Simulation summary

compound  symmetry  case  functional  result  expt.
RbTl2RhBr6  P21/c  -  r²SCAN+rVV10  Rb 4p PDOS per atom integrated over occupied states 6.0; occupied Rb 4p band center relative to the valence band maximum -10.25 eV; Tl 6s PDOS per atom integrated over occupied states 1.9; occupied Tl 6s band center relative to the valence band maximum -3.82 eV; Tl 6p PDOS per atom integrated over occupied states 0.9; Rh 4d PDOS per atom integrated over occupied states 7.8  -
rhombohedral CdS  R3m  -  r²SCAN+rVV10 shifted to the HSE06 gap  long-wavelength limit of the optical refractive index n∞ 2.29; electronic dielectric constant 5.24; n(589 nm) 2.50; long-wavelength birefringence 0.004; optical anisotropy Δn (589 nm) 0.002; direct absorption onset at α = 1 μm⁻¹ 2.21 eV  CdS (hexagonal, P63mc): electronic permittivity = 5.3 (298 K), size of the birefringence = 0.023 (at 589 nm); CdS (wurtzite, P63mc): refractive index = 2.529
rhombohedral DyRbO2  R-3m  -  r2SCAN  conduction-band effective mass 0.58 m_0  -
tetragonal SnIr2Ti2  P4/mbm  -  r2SCAN  unscreened Drude plasma frequency ħω_p 2.53 eV; lowest bulk plasmon energy 13.68 eV; solar absorptance of an opaque sample 41 %; luminous transmittance T_lum for a 10 nm thin film 12 %; width of the energy range where the principal components of Re ε differ in sign 0.00 eV; ⟨ε2^inter⟩ (800–2500 nm) 44  -
SrMgZn2Ga  Imm2  -  r2SCAN  imaginary part of the dielectric constant due to interband transitions at 0.5 eV 43; imaginary part of the dielectric constant due to interband transitions at 0.75 eV 22; imaginary part of the dielectric constant due to interband transitions at 1 eV 19; imaginary part of the dielectric constant due to interband transitions at 1.25 eV 18; imaginary part of the dielectric constant due to interband transitions at 1.5 eV 19; imaginary part of the dielectric constant due to interband transitions at 2 eV 15  -
orthorhombic PrKF4  Pnma  -  r2SCAN  me* along a 1.1 m_0; electron effective mass me* along the b direction 1.2 m_0; electron mass parallel to the c-axis 5.9 m_0  -
monoclinic GaPd8Sb2  C2/m  -  r2SCAN  abs. cross section per particle volume (small sphere in water, 400–700 nm) 21 μm²/μm³; abs. cross section per particle volume (small sphere in water, 700–1350 nm) 5.8 μm²/μm³  -
rhombohedral ZnRu2MgY4  R-3m  -  r2SCAN  ⟨ε2^inter⟩ (800–2500 nm) 27  -
La2YBi3  Immm  -  r²SCAN+rVV10  worst-axis resistivity scaling figure of merit ρ0 × λ 135 ×10⁻¹⁶ Ω m²  -
tetragonal NiZnMg30O32  P4/mmm  -  r²SCAN+U  atomic volume 9.3 Å3/atom  -
orthorhombic CuNi5B2  Immm  -  r2SCAN  atomic volume 9.7 Å3/atom  -
orthorhombic K3NiCO7P  Pmmn  -  r²SCAN+U  average atomic basin volume of potassium from Bader analysis 18.3 Å^3; average atomic basin volume of nickel from Bader analysis 9.1 Å^3; average atomic basin volume of carbon from Bader analysis 3.3 Å^3; average atomic basin volume of phosphorus from Bader analysis 2.8 Å^3; average atomic basin volume of oxygen from Bader analysis 15.2 Å^3  -
Mn2Ir5SnB2  P4/mbm  119Sn Mössbauer spectrum  r2SCAN  chemical isomer shift of tin relative to SnO2 or CaSnO3 1.14 mm/s; tin quadrupole splitting Δ -1.00 mm/s; tin electric field gradient (Vzz) 12.0 ×10²¹ V/m²; electric field gradient asymmetry η at the tin nucleus 0.00  -
tetragonal NbMgSc2C  P4/mmm  -  r2SCAN  average Sc Bader charge 1.39 e; average Mg Bader charge 0.59 e; average Nb Bader charge -1.03 e; average C Bader charge -2.33 e  -
rhombohedral Zn3Pd3Mg  R-3m  -  r2SCAN  imaginary part of the dielectric constant due to interband transitions at 3 eV 6.9; imaginary part of the dielectric constant due to interband transitions at 5 eV 5.2  -
triclinic Y(HSO4)3·H2O  P-1  -  r2SCAN  modulus of elasticity in shear 20.0 GPa; modulus of elasticity in tension 47.7 GPa; Poisson's ratio σ 0.19; ρ 2.68 g cm⁻³; bulk modulus under hydrostatic loading 20.9 GPa; universal elastic anisotropy index 1.6  -